Calculated properties

At the DFT-r2SCAN level, TcK5O4F2 in Amm2 shows a paramagnetic Curie–Weiss temperature of -4.9 K.